Simulation summary

crystal  case  theory  remark  reaction energy of the ligand's uptake [eV]
6-fold site of α-AlF3(01-12)  reaction Al* + pyridine(g) → Al(py)* (py = pyridine) at a top Al atom (originally bonded to 6 F), A = 1.92 nm² per surface cell  rev-vdW-DF2//r2SCAN+rVV10  not checked against measurements; a state may be metastable  -1.74
CuCl2(001)  reaction Cu(tfac)* + Cl* + Htfac(g) → Cu(tfac)2* + HCl(g) (tfac = trifluoroacetylacetonate) at a top Cu atom (originally bonded to 4 Cl), 1.67 nm² cell  HSE06-D3(BJ)//r2SCAN+rVV10  not checked against measurements; a lower magnetic state may exist; a state is an ion pair, not a neutral adsorbed molecule; its electronic state is in doubt  1.09
fluorine-terminated rutile SnO2(110) at 9.3 F nm⁻²  reaction Sn* + F* + HBr(g) → SnBr* + HF(g) at a top Sn atom (originally bonded to 5 O and 1 F), A = 1.29 nm² per surface cell  RPBE//r2SCAN+rVV10  not checked against measurements; sensitive to the slab's thickness  -0.19
HfF4(-111)  reaction Hf* + F* + Si(CH3)3(OCH3)(g) → Hf(OCH3)* + SiF(CH3)3(g) at a top Hf atom (originally bonded to 6 F), A = 1.78 nm² per surface cell  RPBE//r2SCAN+rVV10  not checked against measurements  -0.36
fluorinated bixbyite Y2O3(111) with 3.1 F/nm²  reaction YH2* + F* + H2(g) → YH3* + HF(g) at a top Y atom (originally bonded to 3 O and 3 F), A = 1.94 nm² per surface cell  HSE06-D3(BJ)//r2SCAN+rVV10  not checked against measurements  2.24
LaCl3(10-10)  reaction La(THF)* + THF(g) → La(THF)2* at a top La atom (originally bonded to 8 Cl), A = 1.96 nm² per surface cell  RPBE//r2SCAN+rVV10  not checked against measurements; a state may be metastable  0.41
CaF2(111)  reaction Ca(Me2amd)* + F* + H(Me2amd)(g) → Ca(Me2amd)2* + HF(g) (Me2amd = N,N'-dimethylacetamidinate) at a top Ca atom (originally bonded to 7 F), A = 1.52 nm² per surface cell  RPBE//r2SCAN+rVV10  not checked against measurements; a state may be metastable  2.11
amorphous SiO2 containing 1.4 free OH per nm²  reaction Si(dmae)* + Hdmae(g) → Si(dmae)2* + H* (on O) (dmae = 2-dimethylaminoethoxide) at a top Si atom (originally bonded to 4 O), A = 1.45 nm² per surface cell  HSE06-D3(BJ)//r2SCAN+rVV10  not checked against measurements; a state may be metastable; another Si also takes a fifth neighbour, which the equation doesn't show; one patch of a glass that a learned potential made; the site is in a strained three-membered ring; the surface is metastable, as it has a lower form  -0.99
GaF3(01-12) at its fivefold site  reaction Ga(C2H5)2* + F* + Zn(C2H5)2(g) → Ga(C2H5)3* + ZnF(C2H5)(g) at a top Ga atom (originally bonded to 5 F), 2.01 nm² cell  r2SCAN+rVV10  not checked against measurements; a state may be metastable  0.65
ZnF2(110)  reaction Zn* + F* + Hacnac(g) → Zn(acnac)* + HF(g) (acnac = 4-iminopent-2-en-2-olate) at a top Zn atom (originally bonded to 5 F), A = 1.65 nm² per surface cell  HSE06-D3(BJ)//r2SCAN+rVV10  not checked against measurements  -0.60
LaF3(0001)  reaction La(SCH3)2* + F* + CH3SH(g) → La(SCH3)3* + HF(g) at a top La atom (originally bonded to 9 F), A = 1.33 nm² per surface cell  RPBE//r2SCAN+rVV10  not checked against measurements  1.25
GaN(0001), with three Cl for every four top Ga atoms  reaction Ga* + Cl* + HCOOH(g) → Ga(HCOO)* + HCl(g) at a top Ga atom (originally bonded to 3 N and 2 Cl), 1.05 nm² cell  r2SCAN+rVV10  not checked against measurements; the polar slab has an unscreened field  -0.67